Compound & Symmetry & Case & Method & Result \\
\hline
PbSi$_{2}$CGe$_{2}$ & P3m1, trigonal & - & PBEsol & lowest optical phonon frequency at Γ (imaginary shown as negative) 55.49 cm^-1 \\
Zn$_{2}$SnSiAs$_{4}$ & I-42m, tetragonal & under biaxial strain of -0.8% in the (001) plane & AK13 & calculated energy gap 0.8 eV \\
SrPdAuSi$_{2}$ & I-4m2, tetragonal & under uniaxial strain of +2.4% in the [110] direction & r2SCAN & avg. transverse strain ε$_{T}$ -0.814 % \\
AuCoP & P4/nmm, tetragonal & - & LDA (VWN) & electronic density of states near the Fermi level (within about 0.2 eV) 0.826 states/eV per atom \\
K$_{4}$SSe & P4/mmm, tetragonal & - & DD-RSH-CAM & calculated energy gap 4.3 eV \\
Tl$_{2}$BiAsTe$_{4}$ & P2/m, monoclinic & - & HISS & average volume per atom 33 Å3/atom \\
InGa$_{6}$P$_{5}$As$_{2}$ & R3m, rhombohedral & -2.25% [11-20] uniaxial strain, lateral dimensions fixed & PET-OMat-S (machine-learned potential) & lowest optical phonon frequency at Γ (imaginary shown as negative) 31.61 cm^-1 \\
MgZrCo$_{4}$ & F-43m, cubic & - & HSE06 & ΔH$_{f}$ -0.2 eV per atom \\